Computed values

| compound | space group | theory | remark | result |
|---|---|---|---|---|
| Pd$_{2}$Ge/InGaAs$_{2}$(001) contact | - | r2SCAN meta-GGA | - | interfacial energy 0.966 J/m2 |
| I4/mmm XeF$_{2}$(101) on Pn-3m Cu$_{2}$O(110) | - | r²SCAN+rVV10 | - | shortest film–substrate distance 1.78 Å |
| Fm-3m Cu(100) on Immm K$_{2}$PtS$_{2}$(011), lattice match 2 | - | r²SCAN+rVV10 | - | shortest film–substrate distance 2.38 Å; interfacial dipole shift 2.73 eV |
| Im-3m Nb(110) on R-3c NdAlO$_{3}$(10-14) | - | r²SCAN+rVV10 | - | shortest film–substrate distance 2.18 Å; interfacial dipole shift 1.10 eV |
| P2$_{1}$/c MoO$_{2}$(10-1) on Immm Li$_{2}$PdO$_{2}$(001), lattice match 2 | - | r²SCAN+rVV10 | this method failed a lab check: work of separation | W$_{sep}$ 0.470 J/m2 |
| F-43m BAs(110) on Pnma GeS(100) | - | r²SCAN+rVV10 | - | W$_{sep}$ 0.576 J/m2; shortest film–substrate distance 1.93 Å; interfacial dipole shift 0.162 eV |
| Ni$_{2}$Si/InGaP$_{2}$(001) contact | - | r²SCAN with HSE06 band edges | this method failed a lab check: a barrier's change between two contacts on one III–V crystal; this method failed a lab check: a barrier's change between two nitrides or other such compounds on Si or Ge | Schottky barrier height for electrons 0.948 eV; Schottky barrier height for holes 0.785 eV |
| Pnma TiSi(001) on I-42d ZnSnSb$_{2}$(101) | - | r²SCAN+rVV10 with HSE06 band edges | this method failed a lab check: a barrier's change between two metals on one substrate | Schottky barrier height for electrons 0.312 eV; Schottky barrier height for holes 0.0505 eV |
| KTaO3/PbHfO3 on NdScO3(001) | - | a dielectric-dependent hybrid + spin-orbit coupling | this method failed a lab check: barrier for electrons | CBO (PbHfO$_{3}$ relative to KTaO$_{3}$) 0.213 eV |
| Fm-3m Co(111) on I4/mmm La$_{2}$O$_{2}$Te(103) | - | r²SCAN+rVV10 | - | shortest film–substrate distance 1.97 Å; interfacial dipole shift 2.25 eV |
| F-43m BN(110) on F-43m AgI(110) | - | r²SCAN+rVV10 with HSE06 band edges | - | VBO (BN relative to AgI) -2.47 eV; CBO (BN relative to AgI) 1.04 eV |
| junction between Si$_{0.78125}$Ge$_{0.125}$Sn$_{0.09375}$ and Si$_{0.46875}$Ge$_{0.53125}$ on a (001) Ge substrate | - | HSE06 + spin-orbit coupling | - | CBO (Si$_{0.46875}$Ge$_{0.53125}$ relative to Si$_{0.78125}$Ge$_{0.125}$Sn$_{0.09375}$) 0.151 eV; VBO (Si$_{0.78125}$Ge$_{0.125}$Sn$_{0.09375}$ relative to Si$_{0.46875}$Ge$_{0.53125}$) -0.0932 eV; calculated bandgap of Si$_{0.78125}$Ge$_{0.125}$Sn$_{0.09375}$ 0.623 eV; calculated bandgap of Si$_{0.46875}$Ge$_{0.53125}$ 0.681 eV |
| Ti(0001)–monolayer MoS$_{2}$ interface | - | r²SCAN+rVV10 | the sheet didn't stay whole | work of adhesion W$_{adh}$ for rigid separation 2.45 J/m2; height of the monolayer above the substrate surface 2.09 Å; work function Φ of the contact 4.66 eV; change in vacuum level upon adsorption of the 2D material 0.290 eV |
| R-3c Fe$_{2}$O$_{3}$(01-12)/P3$_{1}$21 AlPO$_{4}$(10-10) interface, lattice match 2 | - | r²SCAN+rVV10 with HSE06 band edges | - | VBO (Fe$_{2}$O$_{3}$ relative to AlPO$_{4}$) 4.24 eV; CBO (Fe$_{2}$O$_{3}$ relative to AlPO$_{4}$) -0.160 eV |
| Fm-3m Ag(100) on Pnma TaVO$_{5}$(100) | - | r²SCAN+rVV10 with HSE06 band edges | this method failed a lab check: a barrier's change between two metals on one substrate | Schottky barrier height for electrons 0.0159 eV; Schottky barrier height for holes 3.48 eV |
| Im-3m Ta(110) on I4/mmm OsAl$_{2}$(001) | - | r²SCAN+rVV10 | this method failed a lab check: work of separation | W$_{sep}$ 3.74 J/m2 |
| SrZn$_{2}$O$_{3}$ | Cmc2$_{1}$ | DD-r²SCANH with spin-orbit coupling | - | calculated band gap 4.44 eV |
| C2/m Nb$_{6}$C$_{5}$(11-1) on Pm-3m LiTl(100) | - | r²SCAN+rVV10 | - | W$_{sep}$ 2.22 J/m2; shortest film–substrate distance 2.02 Å; ΔΦ (Nb$_{6}$C$_{5}$ relative to LiTl) 1.72 eV |
| junction between CdS$_{0.375}$Se$_{0.625}$ and Hg$_{0.375}$Mg$_{0.625}$S on a (110) InP substrate | - | HSE06 + spin-orbit coupling | - | CBO (Hg$_{0.375}$Mg$_{0.625}$S relative to CdS$_{0.375}$Se$_{0.625}$) 0.0837 eV; VBO (CdS$_{0.375}$Se$_{0.625}$ relative to Hg$_{0.375}$Mg$_{0.625}$S) 0.536 eV; calculated bandgap of CdS$_{0.375}$Se$_{0.625}$ 1.56 eV; calculated bandgap of Hg$_{0.375}$Mg$_{0.625}$S 2.18 eV |
| Cu(111)/TeO$_{2}$(101) (paratellurite structure) interface | - | r²SCAN+rVV10 | this method failed a lab check: a work of adhesion's change between two substrates | W$_{sep}$ 0.780 J/m2; metal–substrate work of adhesion W$_{a}$ (not exceeding 2σ_metal) 0.780 J/m2; Young contact angle θ$_{Y}$ 125 degrees |
| Pbam PbZrO$_{3}$(100)/Pnnm In$_{4}$Se$_{3}$(010) interface | - | r²SCAN+rVV10 with HSE06 band edges | - | VBO (PbZrO$_{3}$ relative to In$_{4}$Se$_{3}$) -2.54 eV; CBO (PbZrO$_{3}$ relative to In$_{4}$Se$_{3}$) 0.370 eV |
| C2/c BiVO$_{4}$(010)/F-43m ZnS(110) interface | - | r²SCAN+rVV10 with HSE06 band edges | - | VBO (BiVO$_{4}$ relative to ZnS) -1.36 eV; CBO (BiVO$_{4}$ relative to ZnS) -1.63 eV |
| Fm-3m Pb(111) on P42/ncm AuI(001) | - | r²SCAN+rVV10 with HSE06 band edges | this method failed a lab check: a barrier's change between two metals on one substrate | Schottky barrier height for electrons 0.835 eV; Schottky barrier height for holes 1.27 eV |
| Fd-3m Ca$_{2}$Ta$_{2}$O$_{7}$(110) on Pnma GeS(001) | - | r²SCAN+rVV10 | - | W$_{sep}$ 0.779 J/m2; shortest film–substrate distance 1.83 Å; interfacial dipole shift -0.819 eV |